First-principles data

r2SCAN+rVV10 predicts that orthorhombic Ba₂HgS₃ [Pnma] has an EFG V_zz (Hg) of -3.71 ×10²¹ V/m², a Hg quadrupolar asymmetry parameter η_Q of 0.43, a modulus of the mercury nuclear quadrupole coupling e²Qq/h of 34.7 MHz and a highest NQR transition frequency for Hg of 17.9 MHz. r2SCAN+rVV10 predicts that monoclinic K₂Cr₂UTe₆ [C2/m] has a Bader volume averaged over K sites of 23.2 Å^3, a Bader volume averaged over Cr sites of 12.7 Å^3, a Bader volume averaged over U sites of 22.5 Å^3 and a Bader volume averaged over Te sites of 43.9 Å^3. DFT-r2SCAN predicts that AgTaTeO6 [P-31c] has an electron-polaron mass m_pol of 1.2 mₑ. DFT-r2SCAN predicts that the 193Ir Mössbauer spectrum of rhombohedral SrNi₂IrGa₄ [R3̄m] has a quadrupole splitting ΔE_Q of Ir of -0.57 mm/s, an EFG V_zz (Ir) of -3.71 ×10²¹ V/m² and an Ir quadrupolar asymmetry parameter η_Q of 0.00.